Simulation summary

amorphous InGaZnO4 (cooled at 3 K/ps), O atom (bonded to 2 Ga and 1 Zn; 2.99 Å from the defect) at an O vacancy (charge 0; the missing O was bonded to 1 Ga and 2 Zn; nearest metals Zn at 1.5 Å, Ga at 1.7 Å, Zn at 1.9 Å, Zn at 3.2 Å and Zn at 3.5 Å) by DFT (r2SCAN) (remark: such values missed their lab check; a learned potential made the glass) → quadrupole coupling C_Q of ¹⁷O 4.76 MHz, field-gradient asymmetry η 0.50